Calculated properties

* CaGaI₃ (calcium gallium iodide) in C2/m, (110)-oriented surface, film 12.9 angstroms in thickness: HSE06 calculated lowest direct bandgap 3.909 eV
* Nb-Au compound Nb₂Au₃ in I4/mmm, (110)-oriented surface, film 6.1 angstroms in thickness: r2SCAN E_vac − E_F 4.46 eV
* Sc-Pd-In compound ScPdIn₂, (001) surface slab, approximately 11 Å thick, indexed in the ordered unit cell, with Al on the outermost In sites: PBEsol E_vac − E_F 4.14 eV
* CaPtSi (calcium platinum silicide) in P2₁3, Ga-on-Si substitution (Ga_Si), site fraction 1/16: r2SCAN+SOC (remark: doubtful) ΔE_sub 0.52 eV
* Ga₂AlNAs₂ in Cm, neutral As vacancy defect (Vac_As) (next to 1 Al and 3 Ga), supercell size: 36 atoms: PBEsol electronic DOS in a window of about ±0.4 eV centered on the Fermi energy 0.112 states/eV per atom
* TiNiAs in Pnma: MS1 electronic DOS in a window of about ±0.4 eV centered on the Fermi energy 0.651 states/eV per atom
* Ca₃Sn₅GeP₆ in Cm: r2SCAN+rVV10 electronic DOS in a window of about ±0.4 eV centered on the Fermi energy 0.111 states/eV per atom, formation energy referenced to the R3̄m phases of CaGe₂P₂ and CaSn₂P₂ 5.064 meV per atom
* RuAsSe in P2₁/c, (010)-oriented surface, film 9.1 angstroms in thickness: r2SCAN calculated energy band gap 0.00 eV
* Ta-Nb-Mn compound Ta₃Nb₄Mn in P4/mmm, (110)-oriented surface, film 6.8 angstroms in thickness: r2SCAN (remark: doubtful: the cells may be in different spin or electronic states, so their differences needn't come from the stated change) surface energy γ 2.24 J/m^2
* ordered Cd₀.₅Zn₀.₅Te in Pmc2₁: PET-OMAD-S (machine-learned potential) cell volume per atom 31.0 A^3/atom
* ordered Cd₀.₄Hg₀.₆Te in Imm2: BEEF-vdW (remark: doubtful: it includes the strain energy of another functional's geometry) E_f -0.18 eV atom⁻¹
* CuZn2P2O8 in P-1, (001) surface, 6.1 Å film: r2SCAN+D3(BJ) net magnetic moment μ 0.08 μB/atom
* AuBiO₂ (gold bismuth oxide) in C2/m, neutral antisite Bi on the Au sublattice (Bi_Au) (site 2 of 2), supercell size: 32 atoms: DD-RSH-CAM (remark: doubtful: differences from other cells or methods may come from unequal k-meshes, smearings or other settings) largest local spin magnetic moment μ_spin 0.373 μ_B
* PbSnSSe in R3̄m, (101̄0)-oriented surface, film 3.6 angstroms in thickness: rSCAN electron affinity χ 3.86 eV
* Ca₂AgAuAs₂ (calcium silver gold arsenide) in P6̄m2, (112̄0)-oriented surface, film 4.4 angstroms in thickness: HSE06 valence band maximum below the vacuum level 4.28 eV
* Mn₂SnS₆ (manganese tin sulfide) in C2/m, nanosheet, N = 2 layers: HISS largest local spin magnetic moment μ_spin 3.615 μ_B
* Ba-Pd-Ag-Zn compound BaPdAgZn in R3m, (112̄0)-oriented surface, film 6.7 angstroms in thickness: MACE-MPA-0 (machine-learned potential) surface energy γ 0.61 J/m^2
* B2 ScAu: HSE06 calculated energy band gap 0.00 eV [experimental value: band gap 0 eV (CsCl type, a metal, no gap)]
* ordered Ga₀.₅Al₀.₅N in R3m, C-on-N substitution (C_N) (next to 1 Al and 3 Ga), site fraction 1/16: PBEsol+D3 (remark: doubtful: it includes the strain energy of another functional's geometry) ΔE_sub 4.10 eV
* Hf-Ta-Fe compound Hf₃TaFe₄ in P4/mmm: r2SCAN cell volume per atom 15.1 A^3/atom
* Mn-Co compound Mn₅Co₂ in C2/c, (110)-oriented surface, film 7.9 angstroms in thickness: PBEsol (remark: doubtful) surface energy γ 3.47 J/m^2
* TaW3Mo2N6 in Cm, neutral Ta-on-W antisite (site 3 of 3), 36-atom cell: r2SCAN+SOC electronic DOS in a window of about ±0.4 eV centered on the Fermi energy 0.460 states/eV per atom
* Li₂SiS₃ in Cmc2₁: PET-OMAD-S (machine-learned potential) B_0 39 GPa
* RhGaSe3 in P21/m, sheet, 3 layers: rVV10 valence band maximum below the vacuum level 5.50 eV